Calculated properties

GeNb3Te6 (Pnma) | r2SCAN+rVV10 | layer strain upon isolation from the bulk: 0.0 % | d_interlayer (bulk): 7.07 Å | shortest interlayer contact distance d_min: 3.86 Å
Ca2NiGe (R3m) | r2SCAN+rVV10 | layer strain upon isolation from the bulk: 2.0 % | d_interlayer (bulk): 7.46 Å | shortest interlayer contact distance d_min: 4.36 Å
Ge1 Rh2 Si1 Sr2 (P4mm, No. 99) | r2SCAN+rVV10 | layer strain upon isolation from the bulk: 0.0 % | d_interlayer (bulk): 8.74 Å | shortest interlayer contact distance d_min: 4.45 Å
Ba1 Ge2 Rh2 Sr1 (P4mm, No. 99) | r2SCAN+rVV10 | layer strain upon isolation from the bulk: 0.2 % | d_interlayer (bulk): 9.23 Å | shortest interlayer contact distance d_min: 4.71 Å
Br1 Cl1 H1 Pu1 (R3m, No. 160) | r2SCAN+rVV10 | layer strain upon isolation from the bulk: 0.0 % | d_interlayer (bulk): 6.71 Å | shortest interlayer contact distance d_min: 3.76 Å
F1 P1 Si1 (R3m, No. 160) | r2SCAN+rVV10 | layer strain upon isolation from the bulk: 0.0 % | d_interlayer (bulk): 5.33 Å | shortest interlayer contact distance d_min: 3.45 Å
Hf2 Sb1 Te2 (R3̄m, No. 166) | r2SCAN+rVV10 | layer strain upon isolation from the bulk: 0.0 % | d_interlayer (bulk): 10.10 Å | shortest interlayer contact distance d_min: 3.99 Å
LuBiSe3 (R3m) | r2SCAN+rVV10 | layer strain upon isolation from the bulk: 0.2 % | d_interlayer (bulk): 9.67 Å | shortest interlayer contact distance d_min: 3.75 Å